Simulation summary

Calculations on Pca2_1 Hf0.5Zr0.5O2:(Al,Ga) with 3.12% Al and 3.12% Ga on the cation sublattice and 1.56% charge-compensating V_O on the O sublattice (stress-free, one Hf15Zr15AlGaO63 SQS, monodomain, 1 = long axis, 3 = polarization direction with fluorite as the nonpolar reference) with HSE06 (remark: not checked against measurements) yield an elastic modulus C44 of 74 GPa, an elastic modulus C55 of 58 GPa and an elastic modulus C66 of 96 GPa.

Calculations on the second transition state for Si-N bond cleavage in the silicon nitride cluster model Si(NHSiH3)2(NH2)-NH2 by HF in water (3 further explicit waters, etchant at 1 mol/L, associative path; at this point: Si-N breaks) with ωB97M-V/SMD//B3LYP-D4 yield a Si-N Wiberg bond order (bond to the leaving group) of 0.11, a central Si atomic charge (IAO) of 1.82 e and an intrinsic atomic orbital (IAO) charge of the departing nitrogen of -0.84 e.

With DD-PBE0 on r2SCAN geometries, we obtain for a single interstitial Ru atom in a-SiBCN:H with 8% H (total charge +2, EF halfway between the band edges, sample mean over cells with the metal at each cell's lowest-energy site) (remark: not checked against measurements; the glass is a bond-switching model; the guest binds to a flaw of the glass in some cells; the glass settled further in some cells) a solution energy relative to an isolated Ru atom of -3.61 eV.

With HSE06-D3(BJ)//r2SCAN+rVV10, we obtain for the reaction [C4H10O3Si]H* + Hf(NMe2)4 → [C4H10O3Si]Hf(NMe2)3* + HNMe2 (Hf(NMe2)4 = tetrakis(dimethylamido)hafnium) at a full inhibitor layer of butyltrihydroxysilane (bound by Si(nBu)(OH)3 + NH2* → SiC4H11O3* + NH3; 3.4 per nm²), less one molecule per cell, on a-Si3N4 slab terminated by NH2 (4.3 nm⁻²) and NH (4.3 nm⁻²) (slab cell with a surface area of 1.16 nm²) (remark: not checked against measurements; an unconfirmed saddle; its edge-sharing tetrahedra may be unusually reactive; one patch of a glass that a learned potential made; the reference layer relaxed to a lower form; the slab has a lower form) an energy of the transition state with respect to the separated reactants of -1.11 eV and an activation barrier from the adsorbed state of 0.16 eV.

With PBEsol, we obtain for Zr5SiSb3 (space group P63/mcm) (r2SCAN structure) a Fermi velocity averaged over the Fermi surface of 3.59 ×10⁵ m/s.

With r2SCAN+rVV10, we obtain for EtSH adsorbed on fluorinated monoclinic HfO2(001), with 7.6 bridging F per nm² (coverage 0.95 per nm², intact) (remark: one of several forms of this termination; the surface is metastable, as it has a lower form) a shortest bond from adsorbate S to surface Hf of 2.75 Å, a shortest S-H···O hydrogen bond length, from adsorbate H to acceptor O of 2.01 Å and a largest change in S-H bond length on adsorption of 0.013 Å.

With PBEsol + Boltzmann transport with a constant relaxation time, we obtain for Nb4NiSi (space group P4/mcc) (r2SCAN structure) (remark: the same calculation in r2SCAN missed its lab check on Hall coefficients for a constant mean free path; so anisotropic that a polycrystal's value can lie far from the mean) an ordinary Hall effect (OHE) coefficient in a weak a-axis magnetic field at 295 K (negative for electrons) of 1.61 ×10⁻¹⁰ m³/C, a RH (ordinary, B → 0, B ∥ c, T = 295 K, negative if electron-like) of 3.74 ×10⁻¹⁰ m³/C and a low-field ordinary Hall constant at 295 K, averaged over field directions (positive if hole-like) of 2.32 ×10⁻¹⁰ m³/C.

Calculations on the gas-phase dissociation Ru(C4H6)(CO) → Ru(CO) + 1,3-C4H6 (ligand: butadiene) with r2SCAN-D4//ωB97X-D3(BJ) (remark: not checked against measurements) yield a BDE at 0 K of 2.68 eV.

With r2SCAN+rVV10, we obtain for SiH3(NEt2) adsorbed on Ir(111), with a quarter layer of O in fcc hollows (2×2) (coverage 0.98 × 10¹⁴ cm⁻², molecular state) (remark: at best metastable, as a reacted form is lower in r2SCAN+rVV10) an E_def,surf of 0.05 eV, an adsorbate contribution to the deformation energy of 0.47 eV, an interaction energy of adsorbate and substrate frozen in their adsorbed geometries of -1.75 eV and a non-local van der Waals contribution to the adsorption energy of -0.66 eV.

Calculations on Co5 on θ-TaN(0001) terminated by a full NH layer in place of the next N with PBEsol (remark: an idealized termination; the same calculation in r2SCAN+rVV10 missed its lab check; reactions weren't searched for, so a lower one may exist) yield an energy difference E(surface bonds broken) − E(lowest intact form) of -1.40 eV.

With optB88-vdW//rev-vdW-DF2, we obtain for atomic F adsorbed on Mo(110) precovered with 8.0 N per nm² (1.12 nm² cell) (remark: the same calculation in rev-vdW-DF2 missed its lab check on clean surfaces) an E_ads (negative if bound) of -4.59 eV and a change in adsorbate binding energy from the clean surface (positive = weakened, negative = strengthened) of 0.59 eV.

Calculations on a coherent epitaxial Zn film on Ag(111) with r2SCAN+rVV10 yield an epitaxial strain vs. relaxed hcp (0001) of the film material (tension > 0) of 11.1 % and an in-plane misfit strain with respect to fcc (111) of the same atomic volume (positive in tension) of 6.0 %.